Crystal & Symmetry & System & Theory & Remark & Result & measured \\
\hline
Zr2VC & P-6m2 & - & BEEF-vdW & - & calculated band gap 0.00 eV & - \\
K2LiIrBr6 & P-3m1 & - & rev-vdW-DF2 & - & lowest zone-center optical phonon frequency (negative if imaginary) -25.24 cm-1 & - \\
hcp argon & - & - & PET-OMat-S+D3(BJ) (machine-learned potential) & - & lowest zone-center optical phonon frequency (negative if imaginary) 28.87 cm-1 & - \\
In$_2$AgAsS$_2$ & I$\bar{4}$m2, no. 119 & - & LDA & - & Voigt–Reuss–Hill shear modulus 19.64 GPa; Young's modulus (Voigt–Reuss–Hill average) 53.65 GPa; C11 104.0 GPa; C12 40.43 GPa; C13 57.50 GPa; C33 80.24 GPa & - \\
rhombohedral perovskite potassium niobate & - & uniaxial strain ε = +1.5% along [1$\bar{1}$00] & PBEsol & - & low-frequency dielectric constant 66.0 & unstrained KNbO3 (perovskite, Amm2): static permittivity 700 (298 K) \\
Sc$_2$B & R$\bar{3}$m, no. 166 & lattice parameters set to Y$_2$B values & SOGGA & without LO-TO splitting & ω$_{max}$(Γ) 477 cm-1 & - \\
Au$_7$V & Fm$\bar{3}$m, no. 225 & - & vdW-DF-cx & - & magnetic moment 0.43 μ_B/atom & - \\
LiNi$_2$ & P$\bar{3}$m1, no. 164 & - & PBEsol & - & volume per atom 10.8 Å3/atom & - \\
KHCl2 & R-3m & - & SevenNet-0 (machine-learned potential) & - & volume per atom 30.2 Å3/atom & - \\
Sn$_2$AgTi$_6$ & P$\bar{6}$2m, no. 189 & - & BEEF-vdW & - & volume per atom 18.7 Å3/atom & - \\
Au$_2$SrBa & P4/mmm, no. 123 & - & PBEsol & - & bulk resistivity at room temperature 21.3 μΩ·cm & - \\
hafnium monosulfide & P6$_3$mc, no. 186 & - & r2SCAN+rVV10 & doubtful: the gap is so narrow that the bands may be crossed or inverted & calculated E$_g$^dir 0.250 eV & - \\
In$_2$B$_2$AsP$_3$ & Pm, no. 6 & - & r2SCAN & - & calculated band gap 0.28 eV & - \\
CuPt$_2$B & P$\bar{3}$m1, no. 164 & - & mBEEF & - & volume per atom 12.8 Å3/atom & - \\
La$_2$K$_2$SSe$_3$ & P3m1, no. 156 & - & HSE06 & - & volume per atom 31.7 Å3/atom & - \\
Pt$_5$Cr & P$\bar{6}$2m, no. 189 & - & SevenNet-l3i5 (machine-learned potential) & not the ground state & lowest zone-center optical phonon frequency (negative if imaginary) 62.20 cm-1 & - \\